Calculated properties

crystal & space group & theory & result \\
\hline
In4NP2Bi & Pmm2 & N12 & isotropic shear modulus μ (Hill approximation) 17.90 GPa; aggregate Young's modulus Y (VRH) 48.96 GPa; isotropic Poisson ratio (VRH) 0.368; isotropic aggregate V$_P$ 3.727 km/s; v$_t$ (polycrystal) 1.704 km/s; θ$_D$ from the mean sound velocity 195.4 K \\
Cs-K-Zn-Bi compound Cs$_2$K$_2$ZnBi$_2$ & R-3m & SevenNet-0 (machine-learned potential) & isotropic shear modulus μ (Hill approximation) 2.46 GPa; aggregate Young's modulus Y (VRH) 6.55 GPa; second-order elastic constant C$_{11}$ 11.08 GPa; second-order elastic constant C$_{12}$ 2.83 GPa; second-order elastic constant C$_{13}$ 3.97 GPa; second-order elastic constant C$_{33}$ 16.13 GPa \\
Ag$_2$B (silver boride) & Pnnm & PET-OMat-S (machine-learned potential) & isotropic shear modulus μ (Hill approximation) 15.96 GPa; aggregate Young's modulus Y (VRH) 45.45 GPa; isotropic Poisson ratio (VRH) 0.424; isotropic aggregate V$_P$ 3.886 km/s; v$_t$ (polycrystal) 1.414 km/s; θ$_D$ from the mean sound velocity 190.9 K \\
BaAgI$_5$Br & P1 & r2SCAN & isotropic shear modulus μ (Hill approximation) 4.11 GPa; aggregate Young's modulus Y (VRH) 10.66 GPa; isotropic Poisson ratio (VRH) 0.295; isotropic aggregate V$_P$ 1.805 km/s; v$_t$ (polycrystal) 0.973 km/s; θ$_D$ from the mean sound velocity 90.35 K \\
CsKCa2As2 & P4mm & PET-OMAD-S+D3(BJ) (machine-learned potential) & isotropic shear modulus μ (Hill approximation) 10.06 GPa; aggregate Young's modulus Y (VRH) 26.59 GPa; second-order elastic constant C$_{11}$ 46.00 GPa; second-order elastic constant C$_{12}$ 9.53 GPa; second-order elastic constant C$_{13}$ 18.29 GPa; second-order elastic constant C$_{33}$ 39.67 GPa \\
SnSi$_3$S$_8$ & P-4 & PET-OMAD-S (machine-learned potential) & isotropic shear modulus μ (Hill approximation) 13.40 GPa; aggregate Young's modulus Y (VRH) 33.05 GPa; max. Γ phonon freq. (computed cell) 561.5 cm-1; mixing enthalpy with respect to I-42d SiS$_2$ and I-42d SnS$_2$ -2.017 meV atom⁻¹; isotropic Poisson ratio (VRH) 0.234; isotropic aggregate V$_P$ 3.750 km/s \\
AgAlSnS4 & I-4 & PBEsol & isotropic shear modulus μ (Hill approximation) 17.06 GPa; aggregate Young's modulus Y (VRH) 43.94 GPa; second-order elastic constant C$_{11}$ 48.75 GPa; second-order elastic constant C$_{12}$ 21.26 GPa; second-order elastic constant C$_{13}$ 30.66 GPa \\
ScAg5Si & P4/mmm & MACE-MPA-0 (machine-learned potential) & isotropic shear modulus μ (Hill approximation) 21.71 GPa; aggregate Young's modulus Y (VRH) 59.43 GPa; second-order elastic constant C$_{11}$ 99.86 GPa; second-order elastic constant C$_{12}$ 57.96 GPa; second-order elastic constant C$_{13}$ 65.78 GPa; second-order elastic constant C$_{33}$ 100.4 GPa \\
Pt3Pd5 & R-3m & PET-OMAD-S (machine-learned potential) & isotropic shear modulus μ (Hill approximation) 51.78 GPa; aggregate Young's modulus Y (VRH) 144.6 GPa; second-order elastic constant C$_{11}$ 322.0 GPa; second-order elastic constant C$_{12}$ 194.7 GPa; second-order elastic constant C$_{13}$ 180.3 GPa; second-order elastic constant C$_{33}$ 331.1 GPa \\
SrCaO$_4$ (strontium calcium oxide) & P2/c & SevenNet-0 (machine-learned potential) & isotropic shear modulus μ (Hill approximation) 35.57 GPa; aggregate Young's modulus Y (VRH) 93.54 GPa; max. Γ phonon freq. (computed cell) 864.6 cm-1; mixing enthalpy with respect to C2/c SrO$_2$ and C2/c CaO$_2$ 6.572 meV atom⁻¹; isotropic Poisson ratio (VRH) 0.315; isotropic aggregate V$_P$ 5.934 km/s \\
MgHg$_3$Se$_4$ (magnesium mercury selenide) & P-43m & LDA & isotropic shear modulus μ (Hill approximation) 14.38 GPa; aggregate Young's modulus Y (VRH) 39.70 GPa; second-order elastic constant C$_{11}$ 65.92 GPa; second-order elastic constant C$_{12}$ 50.31 GPa; second-order elastic constant C$_{44}$ 21.62 GPa; isotropic Poisson ratio (VRH) 0.381 \\
Ca-Cu-Zn compound Ca$_2$CuZn$_6$ & P-3m1 & PBEsol & isotropic shear modulus μ (Hill approximation) 15.30 GPa; aggregate Young's modulus Y (VRH) 42.54 GPa; second-order elastic constant C$_{11}$ 94.40 GPa; second-order elastic constant C$_{12}$ 38.52 GPa; second-order elastic constant C$_{13}$ 59.76 GPa; second-order elastic constant C$_{33}$ 80.17 GPa \\
Cu2MgSiS4 & Pc & PBEsol & isotropic shear modulus μ (Hill approximation) 29.27 GPa; aggregate Young's modulus Y (VRH) 78.49 GPa; isotropic Poisson ratio (VRH) 0.341; isotropic aggregate V$_P$ 5.894 km/s; v$_t$ (polycrystal) 2.896 km/s \\
Nb-Co-Cu-Al compound NbCoCuAl & F-43m & LDA & isotropic shear modulus μ (Hill approximation) 58.23 GPa; aggregate Young's modulus Y (VRH) 159.8 GPa; second-order elastic constant C$_{11}$ 247.5 GPa; second-order elastic constant C$_{12}$ 188.8 GPa; second-order elastic constant C$_{44}$ 91.79 GPa; isotropic Poisson ratio (VRH) 0.372 \\
Ru-Cu-Al compound RuCuAl$_4$ & R-3m & PET-MAD-S 1.6 (machine-learned potential) & isotropic shear modulus μ (Hill approximation) 42.75 GPa; aggregate Young's modulus Y (VRH) 113.9 GPa; second-order elastic constant C$_{11}$ 174.3 GPa; second-order elastic constant C$_{12}$ 89.58 GPa; second-order elastic constant C$_{13}$ 78.10 GPa; second-order elastic constant C$_{33}$ 180.7 GPa \\
InGa2AlSb2As2 & Cm & LDA & isotropic shear modulus μ (Hill approximation) 34.11 GPa; aggregate Young's modulus Y (VRH) 86.09 GPa; isotropic Poisson ratio (VRH) 0.262; empirically estimated Vickers hardness 5.151 GPa; isotropic aggregate V$_P$ 4.458 km/s \\